Simulation summary

| formula | system | functional | remark | result |
|---|---|---|---|---|
| OH-terminated α-cristobalite SiO2(101) with 4.9 OH nm⁻² as single silanols | reaction O-SiH(NMe2)2* + OH → O-Si(NMe2)2* + H2O (hydrogen abstraction by a radical; following O-H* + SiH(NMe2)3 → O-SiH(NMe2)2* + HNMe2; the grafted Si is bonded to one O of the surface), 1.63 nm² surface cell | r²SCAN+rVV10 | not checked against measurements | reaction energy from separated reactants to separated products -1.14 eV; reaction energy ΔEr before product desorption, referenced to the separated reactants -1.39 eV; energy cost of releasing the product molecule from the surface into the gas phase 0.25 eV |
| the reaction SiH3SiH2* → SiH3* + SiH2* on Si-terminated tetragonal MoSi2(112) | - | optB88-vdW//rev-vdW-DF2 | not checked against measurements | reaction energy relative to isolated adsorbed species, without coadsorbate interactions -0.42 eV |
| splitting of SiClN(CH3)2* into N(CH3)2* and SiCl* on the NiSi2(111) surface with silicon as the outermost layer | - | r²SCAN+rVV10//rev-vdW-DF2 | not checked against measurements | reaction energy relative to isolated adsorbed species, without coadsorbate interactions 0.35 eV |
| Cu2O(100) with 5.6 bridging OH/nm² (model of native copper oxide) | reaction O-H* + Ru(EtCp)(NC4H4) → O-Ru(EtCp)* + pyrrole (Ru(EtCp)(NC4H4) = (ethylcyclopentadienyl)(pyrrolyl)ruthenium), 1.43 nm² surface unit cell | optB88-vdW//r²SCAN+rVV10 | not checked against measurements | ΔE_rxn (separated reactants → adsorbed products) -0.18 eV; reaction energy from the separated reactants to the separated products 0.06 eV; byproduct desorption energy, E_des 0.24 eV |
| fluorinated α-Al2O3(0001) with 15.3 F/nm² | ligand transfer F* + Al(CH3)3 → CH3* + AlF(CH3)2, which hands CH3 to a top Al atom (originally bonded to 3 O and 3 F), surface unit cell of 1.37 nm² | RPBE//r²SCAN+rVV10 | not checked against measurements; a surface atom is also pulled from its site | ΔE from separated reactants to adsorbed products, prior to desorption 0.61 eV |
| *Ti(NH)F → *TiNF + *H on the N/Ti-terminated TiN(100) facet | - | rev-vdW-DF2 | this method puts whole depositions too far uphill | reaction energy relative to isolated adsorbed species, without coadsorbate interactions 1.06 eV |
| Br* + SiH4* → HBr* + SiH3* on Si-terminated NbSi2(10-12) | - | optB88-vdW//rev-vdW-DF2 | not checked against measurements | reaction energy relative to isolated adsorbed species, without coadsorbate interactions 1.13 eV |
| reaction Ru(tmm)* + O* → Ru* + CH2C(CH2)CH2O* on Ru(10-11) | tmm: trimethylenemethane | optB88-vdW//rev-vdW-DF2 | this method puts whole depositions too far uphill | reaction energy relative to isolated adsorbed species, without coadsorbate interactions 1.01 eV |
| non-crystalline SiCN hydrogenated to 39 at.% H (cell formula Si36N22C28H54) | reaction Si-CH3 + H2O → Si-OH + CH4 of one molecule with one Si-CH3 bond, at one 1.85 Å Si–C linkage selected for a low-energy final state, target Si bonded to 2 N and 2 C, leaving C to 3 H and 1 Si, with Si–C–X angles of 108°, 110° and 114° | r²SCAN+rVV10 | this method missed its lab check on reaction energies; the glass is a bond-switching model | reaction energy (relative to the gas-phase molecule and pristine glass, by-product in the gas phase, negative if exothermic) -1.75 eV |
| reaction chain-C6* → CCCCC* + C* on Al/Sc-terminated Al3Sc(111) | chain-C6: a chain of bare carbon atoms | r²SCAN+rVV10//rev-vdW-DF2 | not checked against measurements; an adsorbed atom has sunk below the surface | reaction energy relative to isolated adsorbed species, without coadsorbate interactions -0.43 eV |
| C–N bond cleavage in chemisorbed CN, leaving C and N adatoms on Rh(111) | - | RPBE//rev-vdW-DF2 | not checked against measurements | reaction energy relative to isolated adsorbed species, without coadsorbate interactions -0.30 eV |
| decomposition of adsorbed Mo(cyclo[CCHCHCHCHCH])(C6H6) to adsorbed Mo(C6H6) and adsorbed cyclo[CCHCHCHCHCH] on the silicon-terminated (110) surface of Mo3Si | - | RPBE//rev-vdW-DF2 | this method puts whole depositions too far uphill | reaction energy relative to isolated adsorbed species, without coadsorbate interactions -0.43 eV |
| reaction acac* → CH3C(CH)O* + CH3CO* on Al-terminated RuAl(100) | acac: acetylacetonate | r²SCAN+rVV10//rev-vdW-DF2 | not checked against measurements | reaction energy relative to isolated adsorbed species, without coadsorbate interactions 0.48 eV |
| bare Cu(111) slab | reaction RuCpEt(CO)2 → Ru(C5H5)(CO)2* + Et* (RuCpEt(CO)2 = dicarbonyl(cyclopentadienyl)(ethyl)ruthenium), 0.88 nm² surface unit cell | RPBE//r²SCAN+rVV10 | not checked against measurements | ΔE_rxn (separated reactants → adsorbed products) 0.95 eV |
| a-HfO2 slab with 6.7 surface OH per nm² | reaction O-H* + Hf(NMe2)4 → O-Hf(NMe2)3* + HNMe2 (Hf(NMe2)4 = tetrakis(dimethylamido)hafnium) at a full inhibitor layer of CF3COOH (bound by CF3COOH + OH* → C2O2F3* + H2O; 4.2 per nm²), less one molecule per cell,, 1.19 nm² surface unit cell | HSE06-D3(BJ)//r²SCAN+rVV10 | not checked against measurements; one patch of a glass that a learned potential made | ΔE_rxn (separated reactants → adsorbed products) -0.77 eV; reaction energy from the separated reactants to the separated products -0.51 eV |
| CoI* -> Co* + I* on CoAl(110) terminated by both Al and Co | - | rev-vdW-DF2 | this method puts whole depositions too far uphill; the program warned about an electronic state | reaction energy relative to isolated adsorbed species, without coadsorbate interactions -0.26 eV |
| reaction Rh(acac)(CO)* → Rh(acac)* + CO* on Al/Rh-terminated RhAl(110) | acac: acetylacetonate | RPBE//rev-vdW-DF2 | this method puts whole depositions too far uphill | reaction energy relative to isolated adsorbed species, without coadsorbate interactions 0.28 eV |
| bare InN(10-10) | reaction Zn (adatom) + In (top layer) → Zn (top layer) + In (adatom) (an adatom's exchange into the top layer), surface cell area 1.61 nm² | HSE06-D3(BJ)//r²SCAN+rVV10 | not checked against measurements | energy of reaction -0.65 eV |
| amorphous GeO2 | reaction Ge-O + H2O → Ge-OH + H-O of one molecule with one Ge-O bond, mean over 3 typical bonds | r²SCAN on r²SCAN+rVV10 geometries | the same calculation in r2SCAN+rVV10 missed its lab check on reaction energies; a learned potential made the glass; at some sites the attacked bond doesn't fully break | net reaction energy E_rxn (reference: molecule in vacuum and empty glass matrix, negative values favorable) 0.24 eV |
| bare W(110) slab | reaction Hf(MeCp)2Me(OMe) → C14H19HfO* + H* (by C-H scission; Hf(MeCp)2Me(OMe) = methoxo(methyl)bis(methylcyclopentadienyl)hafnium) at a full inhibitor layer of 3-hexyne (bound by hexyne → C6H9* + ½ H2; 3.4 per nm²), 1.48 nm² surface unit cell | r²SCAN+rVV10 | not checked against measurements; a product has no bond to the surface, and might desorb | ΔE_rxn (separated reactants → adsorbed products) 0.28 eV |
| splitting of CCHCHCCHCC* into co-products CCHCHC* and CHCC* on the (110) face of molybdenum | - | rev-vdW-DF2 | not checked against measurements | reaction energy relative to isolated adsorbed species, without coadsorbate interactions -0.13 eV |
| a-Si3N4 with 4.3 NH2/nm² and 4.3 NH/nm² | reaction C3H8Cl2NSi* + H* → C3H9Cl2NSi at a full inhibitor layer of trichloro(propyl)silane (bound by Si(nPr)Cl3 + H* → SiC3H7Cl2* + HCl; 2.6 per nm²), 1.16 nm² surface unit cell | rev-vdW-DF2//r²SCAN+rVV10 | r2SCAN+rVV10 missed its lab check on layers' densities and losses; its edge-sharing tetrahedra may be unusually reactive; one patch of a glass that a learned potential made; other bonds change too; the slab has a lower form | reaction energy excluding product desorption 1.96 eV; ΔE_rxn to the separated products 2.82 eV; byproduct desorption energy, E_des 0.86 eV |
| dissociation step Mo(NH2)(CO)5(ad) → Mo(CO)5(ad) + NH2(ad) on β-Mo2N(001) with mixed Mo/N termination | - | r²SCAN+rVV10//rev-vdW-DF2 | this method puts whole depositions too far uphill | reaction energy relative to isolated adsorbed species, without coadsorbate interactions -1.31 eV |
| a-TiO2 slab with 4.1 surface OH per nm² | reaction [C2H5O]* + Ru(tmm)(CO)3 → [C2H5O]Ru(tmm)(CO)2* + CO (Ru(tmm)(CO)3 = tricarbonyl(trimethylenemethane)ruthenium) at a full inhibitor layer of ethanol (bound by EtOH + OH* → C2H5O* + H2O; 4.1 per nm²), less one molecule per cell,, 1.46 nm² surface unit cell | optB88-vdW//r²SCAN+rVV10 | not checked against measurements; one patch of a glass that a learned potential made | ΔE_rxn (separated reactants → adsorbed products) 0.13 eV; reaction energy from the separated reactants to the separated products 0.39 eV |
| the reaction CH3C(CH2)N* → CH3C(CH)N* + H* on Al/Ni-terminated NiAl(110) | - | RPBE//rev-vdW-DF2 | not checked against measurements | reaction energy relative to isolated adsorbed species, without coadsorbate interactions 0.21 eV |
| reaction Si(CH3)(N(C(CH3)(NCH3))(CH3))* → SiN(C(CH3)(NCH3))(CH3)* + CH3* on Ir(111) | - | RPBE//rev-vdW-DF2 | not checked against measurements | reaction energy relative to isolated adsorbed species, without coadsorbate interactions 0.46 eV |
| the reaction PH3* → PH2* + H* on Co/Si-terminated CoSi(100) | - | rev-vdW-DF2 | not checked against measurements | reaction energy relative to isolated adsorbed species, without coadsorbate interactions 0.20 eV |
| amorphous SiO2 containing one OH for every six silicon atoms (simulated as Si36O75H6) | reaction Si-O + NH3 → Si-NH2 + H-O of one molecule with one Si-O bond, site selected for a low-lying product state, Si–O distance 1.62 Å, first shell of 4 O for the attacked Si and 2 Si for the leaving O, Si–O–Si = 152° | r²SCAN on r²SCAN+rVV10 geometries | the same calculation in r2SCAN+rVV10 missed its lab check on reaction energies; the glass is a bond-switching model | net reaction energy E_rxn (reference: molecule in vacuum and empty glass matrix, negative values favorable) -0.17 eV |
| CH3C* → CH2C* + H* on the Si/Ti-terminated C54-TiSi2(131) surface (lattice parameters a < b < c) | - | RPBE//rev-vdW-DF2 | not checked against measurements | reaction energy relative to isolated adsorbed species, without coadsorbate interactions 0.22 eV |
| otherwise H-covered Ge(001)-2×1, with its top layer of Si | reaction Cl* + H* → HCl(g) (recombinative desorption) at neighbouring atoms of two dimers in one row (Si-Cl and Si-H), 2.56 nm² cell | rev-vdW-DF2//r²SCAN+rVV10 | not checked against measurements; a state with two lone dangling bonds may have a lower, spin-polarized form | reaction energy to the separated products 3.04 eV; ΔEr to the adsorbed product state, prior to desorption 2.63 eV; E_des (product) 0.41 eV |
| dimerized Si(100)-(2×1) surface saturated with one H atom per dimer atom | reaction Si-H* + Si3H8 → Si-SiH2(SiH3)* + SiH4, 1.18 nm² surface unit cell | r²SCAN+rVV10 | not checked against measurements | ΔE_rxn (separated reactants → adsorbed products) -0.42 eV; reaction energy from the separated reactants to the separated products -0.30 eV; byproduct desorption energy, E_des 0.13 eV |
| reaction CpH* → (Cp)* + H* on Al-terminated θ-CuAl2(001) | - | optB88-vdW//rev-vdW-DF2 | not checked against measurements | reaction energy relative to isolated adsorbed species, without coadsorbate interactions 0.39 eV |